r2SCAN + harmonic transition-state theory gives diffusion of interstitial P in zirconium(III) nitride [Fm-3m, No. 225] (P replacing N at rest, the N atom kicked out, gas reference PH3 and H2 at 1 bar each, dilute, no compounds formed) (remark: not checked against measurements; the small cell strains the saddle, raising its energy) a base-10 logarithm of the permeability in atoms per meter per second at 100 °C of -92.5, a base-10 logarithm of the permeability in atoms per meter per second at 400 °C of -40.8 and a base-10 logarithm of the permeability in atoms per meter per second at 800 °C of -16.7.
r2SCAN+rVV10 + harmonic transition-state theory on rescaled r2SCAN geometries and vibrations gives diffusion of interstitial S in elemental tantalum [P4_2/mnm, No. 136] (along [001], the fastest diffusion direction, p(H2S) = p(H2) = 1 bar, assuming a dilute solution and no compound formation) (remark: not checked against measurements; beyond the dilute limit, so only a formal value) a base-10 logarithm of the permeability in atoms per meter per second at 100 °C of 13.0, a base-10 logarithm of the permeability in atoms per meter per second at 400 °C of 15.7 and a base-10 logarithm of the permeability in atoms per meter per second at 800 °C of 17.0.
RPBE + harmonic transition-state theory on rescaled r2SCAN geometries and vibrations gives diffusion of interstitial Br in ruthenium monoaluminide [Pm-3m, No. 221] (at 1 bar Br2, assuming a dilute solution and no compound formation) (remark: not checked against measurements; the small cell strains the interstitial, raising its energy; the small cell strains the saddle, raising its energy) a base-10 logarithm of the permeability in atoms per meter per second at 100 °C of -88.8, a base-10 logarithm of the permeability in atoms per meter per second at 400 °C of -41.3 and a base-10 logarithm of the permeability in atoms per meter per second at 800 °C of -19.2.
RPBE + harmonic transition-state theory on rescaled r2SCAN geometries and vibrations gives diffusion of interstitial Ar in AlSc [Pm-3m, No. 221] (at 1 bar Ar, assuming a dilute solution and no compound formation) (remark: not checked against measurements; the whole cell distorts at a saddle, so it may depend much on the cell's size) a base-10 logarithm of the permeability in atoms per meter per second at 100 °C of -93.6, a base-10 logarithm of the permeability in atoms per meter per second at 400 °C of -44.8 and a base-10 logarithm of the permeability in atoms per meter per second at 800 °C of -22.0.
PBEsol + harmonic transition-state theory on rescaled r2SCAN geometries and vibrations gives diffusion of interstitial Cl in dipalladium silicide [P-62m, No. 189] (Cl displacing Pd from its site, fast direction (near-isotropic), Cl2 at 1 bar, dilute, no compound formed) (remark: not checked against measurements; the whole cell distorts at a saddle, so it may depend much on the cell's size; the small cell strains the saddle, raising its energy; the barrier within one plane is at rougher settings; one hop wasn't confirmed by a DFT saddle, so a barrier may be higher; a lower path may have been missed) a base-10 logarithm of the permeability in atoms per meter per second at 100 °C of -46.6, a base-10 logarithm of the permeability in atoms per meter per second at 400 °C of -17.8 and a base-10 logarithm of the permeability in atoms per meter per second at 800 °C of -4.3.
r2SCAN + harmonic transition-state theory gives diffusion of interstitial B in tantalum heminitride [P-31m, No. 162] (B on the N site with that N atom displaced, fastest direction, in the (001) plane, 1 bar each of B2H6 and H2, dilute limit, no compound formation) (remark: not checked against measurements; the lowest interstitial has a host atom off its site, which may take a high barrier to reach; in the undisturbed crystal it would dissolve less, bind to vacancies more strongly and perhaps move faster; reaching this path from the most stable site may cost more; beyond the dilute limit, so only a formal value) a base-10 logarithm of the permeability in atoms per meter per second at 100 °C of -13.8, a base-10 logarithm of the permeability in atoms per meter per second at 400 °C of 4.5 and a base-10 logarithm of the permeability in atoms per meter per second at 800 °C of 13.1.
RPBE + harmonic transition-state theory on rescaled r2SCAN geometries and vibrations gives diffusion of interstitial Cl in tungsten hemicarbide [P-31m, No. 162] (direction of highest diffusivity, in the (001) plane, exposed to Cl2 at 1 bar, treated as a dilute solid solution with no compound precipitation) (remark: not checked against measurements; reaching this path from the most stable site may cost more) a base-10 logarithm of the permeability in atoms per meter per second at 100 °C of -75.4, a base-10 logarithm of the permeability in atoms per meter per second at 400 °C of -34.2 and a base-10 logarithm of the permeability in atoms per meter per second at 800 °C of -15.1.
PBEsol + harmonic transition-state theory on rescaled r2SCAN geometries and vibrations gives diffusion of interstitial P in AlMo3 [Pm-3n, No. 223] (at 1 bar P2, assuming a dilute solution and no compound formation) (remark: not checked against measurements) a base-10 logarithm of the permeability in atoms per meter per second at 100 °C of -26.8, a base-10 logarithm of the permeability in atoms per meter per second at 400 °C of -7.0 and a base-10 logarithm of the permeability in atoms per meter per second at 800 °C of 2.2.
r2SCAN + harmonic transition-state theory predicts that diffusion of interstitial P in AlOs [Pm-3m, No. 221] (p(PH3) = p(H2) = 1 bar, assuming a dilute solution and no compound formation) (remark: not checked against measurements) has a base-10 logarithm of the permeability in atoms per meter per second at 100 °C of -33.6, a base-10 logarithm of the permeability in atoms per meter per second at 400 °C of -8.3 and a base-10 logarithm of the permeability in atoms per meter per second at 800 °C of 3.6.
r2SCAN+rVV10 + harmonic transition-state theory on rescaled r2SCAN geometries and vibrations gives F migration by the interstitial mechanism in Ta4N3 [I4/mmm] (on the way F takes a site of N and pushes that atom out, in the fastest direction, nearly isotropic, under 1 bar of F2, as if the solution stayed dilute and no compound formed) (remark: not checked against measurements) a base-10 logarithm of the permeability in atoms per meter per second at 100 °C of -16.7, a base-10 logarithm of the permeability in atoms per meter per second at 400 °C of -1.1 and a base-10 logarithm of the permeability in atoms per meter per second at 800 °C of 6.1.
r2SCAN+rVV10 + harmonic transition-state theory on rescaled r2SCAN geometries and vibrations predicts that diffusion of interstitial F in cobalt disilicide [Fm-3m, No. 225] (at 1 bar F2, assuming a dilute solution and no compound formation) (remark: not checked against measurements; reaching this path from the most stable site may cost more; beyond the dilute limit, so only a formal value) has a base-10 logarithm of the permeability in atoms per meter per second at 100 °C of 6.7, a base-10 logarithm of the permeability in atoms per meter per second at 400 °C of 12.0 and a base-10 logarithm of the permeability in atoms per meter per second at 800 °C of 14.5.
r2SCAN + harmonic transition-state theory gives diffusion of interstitial Br in tungsten monocarbide [P-6m2, No. 187] (Br on the C site with that C atom displaced, fastest direction, in the (001) plane, 1 bar each of HBr and H2, dilute limit, no compound formation) (remark: not checked against measurements; the small cell strains the interstitial, raising its energy; the small cell strains the saddle, raising its energy; one saddle of the network is mostly a move of host atoms, with an assumed prefactor; a lower path may have been missed) a base-10 logarithm of the permeability in atoms per meter per second at 100 °C of -224.3, a base-10 logarithm of the permeability in atoms per meter per second at 400 °C of -116.9 and a base-10 logarithm of the permeability in atoms per meter per second at 800 °C of -67.0.
RPBE + harmonic transition-state theory on rescaled r2SCAN geometries and vibrations predicts that diffusion of interstitial H in Ta4N5 [I4/m, No. 87] (tunneling neglected, fastest direction, almost isotropic, at 1 bar H2, assuming a dilute solution and no compound formation) (remark: not checked against measurements) has a base-10 logarithm of the permeability in atoms per meter per second at 100 °C of -25.2, a base-10 logarithm of the permeability in atoms per meter per second at 400 °C of -5.2 and a base-10 logarithm of the permeability in atoms per meter per second at 800 °C of 4.0.
r2SCAN+rVV10 + harmonic transition-state theory on rescaled r2SCAN geometries and vibrations predicts that diffusion of interstitial H in moly disilicide [I4/mmm, No. 139] (tunnelling ignored, direction of most rapid transport, along the (001) planes, exposed to 1 bar of H2 gas, dilute limit assumed, formation of compounds disregarded) (remark: not checked against measurements) has a base-10 logarithm of the permeability in atoms per meter per second at 100 °C of -2.4, a base-10 logarithm of the permeability in atoms per meter per second at 400 °C of 7.3 and a base-10 logarithm of the permeability in atoms per meter per second at 800 °C of 11.8.
PBEsol + harmonic transition-state theory on rescaled r2SCAN geometries and vibrations predicts that diffusion of interstitial I in tantalum(IV) carbide [Fm-3m, No. 225] (I replacing C at rest, the C atom kicked out, gas reference I2 at 1 bar, dilute, no compounds formed) (remark: not checked against measurements; the small cell strains the interstitial, raising its energy; the small cell strains the saddle, raising its energy; a lower path may have been missed) has a base-10 logarithm of the permeability in atoms per meter per second at 100 °C of -240.7, a base-10 logarithm of the permeability in atoms per meter per second at 400 °C of -125.7 and a base-10 logarithm of the permeability in atoms per meter per second at 800 °C of -72.3.
r2SCAN+rVV10 + harmonic transition-state theory on rescaled r2SCAN geometries and vibrations predicts that diffusion of interstitial F in zirconium boride [P6/mmm, No. 191] (direction of maximum diffusivity, lying in (001), in 1 bar HF + 1 bar H2, extrapolated from the dilute limit ignoring compound formation) (remark: not checked against measurements) has a base-10 logarithm of the permeability in atoms per meter per second at 100 °C of -72.7, a base-10 logarithm of the permeability in atoms per meter per second at 400 °C of -32.6 and a base-10 logarithm of the permeability in atoms per meter per second at 800 °C of -13.9.
r2SCAN+rVV10 + harmonic transition-state theory on rescaled r2SCAN geometries and vibrations gives diffusion of interstitial O in hafnium diboride [P6/mmm, No. 191] (fastest diffusion direction [001], 1 bar O2, dilute limit assumed, compound formation neglected) (remark: not checked against measurements) a base-10 logarithm of the permeability in atoms per meter per second at 100 °C of -20.5, a base-10 logarithm of the permeability in atoms per meter per second at 400 °C of -3.3 and a base-10 logarithm of the permeability in atoms per meter per second at 800 °C of 4.8.
r2SCAN+rVV10 + harmonic transition-state theory on rescaled r2SCAN geometries and vibrations predicts that diffusion of interstitial Ar in titanium [P6_3/mmc, No. 194] (fastest in-plane direction within (001), 1 bar Ar, dilute limit, no compound formation) (remark: not checked against measurements) has a base-10 logarithm of the permeability in atoms per meter per second at 100 °C of -77.7, a base-10 logarithm of the permeability in atoms per meter per second at 400 °C of -35.9 and a base-10 logarithm of the permeability in atoms per meter per second at 800 °C of -16.4.
PBEsol + harmonic transition-state theory on rescaled r2SCAN geometries and vibrations gives F migration by the interstitial mechanism in TiTaN2 [I41/amd] (in the fastest direction, nearly isotropic, under 1 bar each of HF and H2, as if the solution stayed dilute and no compound formed) (remark: not checked against measurements; the real crystal is probably full of vacancies, unlike this ideal one) a base-10 logarithm of the permeability in atoms per meter per second at 100 °C of -60.2, a base-10 logarithm of the permeability in atoms per meter per second at 400 °C of -25.4 and a base-10 logarithm of the permeability in atoms per meter per second at 800 °C of -9.2.
PBEsol + harmonic transition-state theory on rescaled r2SCAN geometries and vibrations predicts that diffusion of interstitial I in palladium [Fm-3m, No. 225] (at 1 bar I2, assuming a dilute solution and no compound formation) (remark: not checked against measurements; run without spin, though r2SCAN would give the crystal moments; the small cell strains the interstitial, raising its energy; the small cell strains the saddle, raising its energy; one saddle of the network is mostly a move of host atoms, with an assumed prefactor) has a base-10 logarithm of the permeability in atoms per meter per second at 100 °C of -50.4, a base-10 logarithm of the permeability in atoms per meter per second at 400 °C of -19.7 and a base-10 logarithm of the permeability in atoms per meter per second at 800 °C of -5.4.